Calculated properties

Task: estimate the HSE06+D3(BJ)//r2SCAN+rVV10 result for a 2-atom Ru cluster on Si(110), with one H on each top Si atom (lowest form found, including any reaction with the surface) (remark: the same calculation in r2SCAN+rVV10 missed its lab check; it reacts with the surface, and a lower structure may well be missing).
Answer: −E<sub>form</sub> per atom of the adsorbed cluster, relative to isolated adatoms (positive = stable) 0.58 eV and binding energy per atom relative to free atoms (positive = bound) 4.56 eV

Task: estimate the r2SCAN+rVV10 result for a 3-atom Ta cluster on a free monolayer of MoS2, with one top S in 16 missing (lowest form found, unreacted with the surface) (remark: this method missed its lab check; each separated part has a vacancy of its own; rests on an intact structure that is metastable against reacting with the surface; the flat form isn't level).
Answer: −E<sub>form</sub> per atom of the adsorbed cluster, relative to isolated adatoms (positive = stable) -0.48 eV and detachment energy of one atom to an isolated adatom -0.42 eV